compound  system  functional  q_IAO(central Ge) [e]  IAO charge on the leaving Si [e]
the first intermediate in the aqueous oxidation of the Ge-Si bond of Ge(OH)F2-SiH3 (a cluster model of SiGe) by H2O2  3 further explicit waters, etchant at 1 mol/L, multistep oxidation; at this point: with the bond broken and nothing in its place  ωB97M-V/SMD//B3LYP-D4  0.95  1.02